Calculated properties

| compound | case | theory | remark | result |
|---|---|---|---|---|
| gaseous Zr(CH3S)Cl3 | - | ωB97X-D3(BJ) | - | dipole moment 2.28 D |
| aqueous cleavage of the Si-Cl bond of Si(SiH3)3-Cl (a cluster model of silicon after a halogen's etch) by HO2⁻ (keeping its O-O bond) | microsolvated by 3 extra waters, 1 mol/L etchant, associative route | ωB97M-V/C-PCM//B3LYP-D4 | this method missed its lab check; no saddle was found, so a constrained structure stands in for it; in ωB97M-V/SMD it lies below a neighboring minimum, so is no barrier from that side | Gibbs energy of the second transition state relative to the separated reactants (Si-Cl breaks, 25 °C) -73.2 kJ/mol |
| amorphous La2Si2O7 | one Ne atom, at one cell's bottleneck, centred 1.87 Å from the nearest atom of the undisturbed glass, closest contact Ne to O 2.37 Å | r2SCAN+rVV10 | a learned potential made the glass; bonds of the glass change; the gas only turns or shifts at the saddle; the top is approximate, as no saddle converged | length of the hop over the barrier 0.4 Å; largest net move of an atom of the glass in the hop over the barrier 0.5 Å; barrier of that single hop from its shallower side (at coarser settings) 0.00 eV; barrier of that single hop from its deeper side (at coarser settings) 0.10 eV |
| HCHO adsorbed on Mo(110) precovered with 1.1 PhMe per nm² | cell cross-section 1.75 nm^2 | rev-vdW-DF2 | this method missed its lab check on clean surfaces; the clean surface's cell may differ in width | change in adsorption energy from the clean surface (positive if weaker) -0.01 eV |
| a-InZnO (In:Zn = 1:2) | O atom (neighbours Zn at 2.07 Å (which has 3 O), Zn at 2.07 Å (4 O), Zn at 2.11 Å (5 O), Zn at 2.13 Å (5 O), Zn at 2.32 Å (5 O); 2.67 Å from the defect) at an O vacancy (charge 0; the missing O was bonded to 4 Zn; nearest metals Zn at 1.4 Å, Zn at 1.6 Å, Zn at 1.7 Å, Zn at 2.3 Å and Zn at 3.1 Å) | r2SCAN ΔSCF | not checked against measurements; a learned potential made the glass | core-level O 1s binding-energy shift (relative to its element's mean in the defect-free film) -0.18 eV |
| gaseous MnCp(CO)(PH3) | name: carbonyl(cyclopentadienyl)(phosphine)manganese | G0W0@ωB97X-D3(BJ)//ωB97X-D3(BJ) | not checked against measurements; a ground state's spin is unsure | binding energy of occupied level 1 (counted from the highest, with levels of like energy grouped) 6.2 eV; binding energy of occupied level 2 (counted from the highest, with levels of like energy grouped) 6.5 eV; binding energy of occupied level 3 (counted from the highest, with levels of like energy grouped) 6.9 eV; binding energy of occupied level 4 (counted from the highest, with levels of like energy grouped) 7.5 eV; binding energy of occupied level 5 (counted from the highest, with levels of like energy grouped) 7.7 eV; binding energy of occupied level 6 (counted from the highest, with levels of like energy grouped) 7.9 eV |
| bilayer of GaSe-type Ga2SSe (Se-Ga-Ga-S from the bottom) on HfS2 in AbC BccB stacking | site order bottom to top, uppercase = anion, coherently strained layers | HSE06 on r2SCAN+rVV10 geometries | not checked against measurements | calculated band gap 1.49 eV |
| the reaction MoO2Cl2* → MoO2Cl* + Cl* on Si-terminated Mo3Si(110) precovered with 7.4 Cl per nm² | 1.35 nm² cell | harmonic transition-state theory on RPBE//rev-vdW-DF2 | the layer rearranges into a higher form than its reference, and a lower one may exist; the barrier may be too high, as the path starts above the reactants' lowest state; the saddle is mainly another motion than the bond's breaking; may be too fast, as any rise to the separated fragments isn't counted; the reactant is unbound in this method, so this means little | log10 of the forward rate constant in s⁻¹ (200 °C) -3.3; log10 of the forward rate constant in s⁻¹ (300 °C) -0.5; log10 of the forward rate constant in s⁻¹ (400 °C) 1.5 |